Calculated properties

| crystal | space group | method | remark | result |
|---|---|---|---|---|
| CrSbSe | P2₁/c | r²SCAN shifted to the HSE06 gap | - | zero-frequency electronic refractive index 3.99; optical dielectric constant 15.9; refractive index at 589 nm 4.72; optical anisotropy Δn in the long-wavelength limit 0.428; Δn at 589 nm 0.961; E_onset (direct absorption, α = 1/μm) 0.99 eV |
| BrCl₂Rh | C2/m | r²SCAN+rVV10 | - | main component Vzz of the EFG tensor at Rh 1.01 ×10²¹ V/m²; asymmetry parameter of the electric field gradient at Rh 0.34; main component Vzz of the EFG tensor at Br -47.0 ×10²¹ V/m²; asymmetry parameter of the electric field gradient at Br 0.22; magnitude of CQ(Br) 351 MHz; highest ν_NQR(Br) 177 MHz |
| GdInSeTe | R3m | r²SCAN+rVV10 | - | nearest-neighbour Gd–Se distance 2.89 Å; nearest-neighbour Gd–Te distance 3.12 Å; nearest-neighbour In–Te distance 3.30 Å |
| Ho₂K₂S₆U | C2/m | r²SCAN+rVV10 shifted to the HSE06 gap | 4f levels left out | E_onset (direct absorption, α = 1/μm) 2.86 eV; calculated energy difference ΔE (absorption onset minus band gap) 0.03 eV; E_onset (direct absorption, α = 10/μm) 4.59 eV; α_dir(589 nm) 0.00 per μm; ideal solar cell efficiency η (thickness L = 0.5 μm, direct absorption) 3.3 % |
| K2Na2TeS | P4mm | r²SCAN+rVV10 | - | nearest-neighbour Na–S distance 2.84 Å; nearest-neighbour Na–Te distance 3.06 Å; nearest-neighbour K–S distance 3.23 Å; nearest-neighbour K–Te distance 3.41 Å |
| NbTe₄ | P4/ncc | r²SCAN+rVV10 | metallic, and in good metals electrons carry most of the heat | bulk/shear modulus ratio 1.64; longitudinal wave speed cL 3.36 km/s; shear-wave speed cs 1.95 km/s; Debye sound velocity vD 2.16 km/s; TD 208 K; amorphous limit of the lattice thermal conductivity 0.42 W/mK |
| As₆Ba₃HfTh₂ | C2/m | r²SCAN+rVV10 | - | magnitude of CQ(Hf) 47.6 MHz; highest ν_NQR(Hf) 10.2 MHz |
| RbCrMo2O8 | P-3 | r²SCAN+U | - | enthalpy of formation -2.13 eV atom⁻¹ |
| F₅MgV | P2₁/c | r²SCAN+U | - | magnetic polarization J 0.28 T |
| DyFeSi | P4/nmm | DFT-r2SCAN | - | Re(ε) at 633 nm 0.30; imaginary relative permittivity (2nk) at 633 nm 15 |
| O₇Y₂Zr₂ | C2/m | DFT-r2SCAN | - | bulk modulus K 106 GPa |
| Al₂Ni₃V | P4/mmm | DFT-r2SCAN | - | magnetic transition temperature from mean-field theory (MFT) 262 K; asymptotic Curie temperature 262 K; width of the magnon spectrum 131 meV |
| Bi₁₂Ni₄Sr | Im3̄ | r²SCAN+rVV10 | - | Im ε_inter at ħω = 3 eV 19; Im ε_inter at ħω = 5 eV 4.9 |
| C15H11BrO2S | P-1 | r²SCAN+rVV10 | - | C45 3.2 GPa; C46 1.9 GPa; C56 1.6 GPa |
| AsSc₄Se₂Te | P2/m | DFT-r2SCAN | - | C44 62.8 GPa; C55 61.7 GPa; C66 48.0 GPa; C15 -18.5 GPa; C25 20.0 GPa; C35 2.2 GPa |
| Cs₂PbPuSe₄ | P2/m | DFT-HSE06 | - | calculated bandgap 0.77 eV |